DFT results

- zinc silicon diphosphide in No. 122, keeping the ZnGeP2 lattice: GGA-PBE elastic stiffness coefficient c13 40.14 GPa, elastic stiffness coefficient c33 114.8 GPa, elastic stiffness coefficient c44 63.73 GPa, ν_H 0.186, polycrystalline longitudinal sound velocity 6.476 km s⁻¹, shear sound speed (polycrystalline) 4.021 km s⁻¹
- Au2Mg in No. 139: GGA-PBEsol elastic stiffness coefficient c13 109.2 GPa, elastic stiffness coefficient c33 175.9 GPa, elastic stiffness coefficient c44 52.35 GPa, ν_H 0.417